Computed values

Within r²SCAN-D4//ωB97X-D3(BJ), an intermediate structure of the gas-phase ligand exchange ZrF4 + Al(N(CH3)2)3 ⟶ Zr(N(CH3)2)F3 + Al(N(CH3)2)2F (S = 0, new bonds formed and old bonds not yet broken) (remark: not checked against measurements) is found to have an enthalpy at 298 K relative to the separated reactants of -198.4 kJ/mol.
Within DFT (PBEsol), the rock-salt phase of ZnO containing 4.17 at.% Li (cation basis) with a compensating O-site vacancy fraction of 2.08% (zero external stress, random alloy modelled by one Zn46Li2O47 SQS) (remark: not checked against measurements) is found to have a lattice constant a of 4.259 Å.